First-principles data

CrFe4Ir in F-43m, no. 216 by r²SCAN => interband part of Im ε(ω) at a photon energy of 3 eV 20, interband part of Im ε(ω) at a photon energy of 5 eV 9.2
Sc2SbP in P63/mmc by r²SCAN => interband part of Im ε(ω) at a photon energy of 3 eV 16, interband part of Im ε(ω) at a photon energy of 5 eV 7.7
Ti5Ru4Rh in P4/mmm, no. 123 by r²SCAN => interband part of Im ε(ω) at a photon energy of 3 eV 27, interband part of Im ε(ω) at a photon energy of 5 eV 14
C18H8N4Se2Te2 in P-1, no. 2 by r2SCAN+rVV10 => interband part of Im ε(ω) at a photon energy of 0.5 eV 2.5, interband part of Im ε(ω) at a photon energy of 0.75 eV 0.80, interband part of Im ε(ω) at a photon energy of 1 eV 0.55, interband part of Im ε(ω) at a photon energy of 1.25 eV 1.2, interband part of Im ε(ω) at a photon energy of 1.5 eV 7.6, interband part of Im ε(ω) at a photon energy of 2 eV 1.2